Simulation summary

compound, space group, case, method, remark, distance between Rh and its nearest Si neighbour [Å], Rh–Si stretching force constant for the nearest Si atom [eV/Å²], rhodium–silicon separation for the 2nd to 3rd closest neighbouring silicon atoms [Å], bond-stretching force constant between rhodium and each of its 2nd to 3rd closest silicon atoms [eV/Å²], 4th shortest Rh–Si interatomic distance [Å], Rh–Si stretching force constant for the 4th nearest Si atom [eV/Å²]
diamond cubic Si, Fd-3m, "Rh on Si's site, charge -1", DFT-r2SCAN, "rough, as its electronic state depends on the k-points; its structure depends on the supercell's size", 2.28, 10.2, 2.29, 8.9, 2.32, 9.4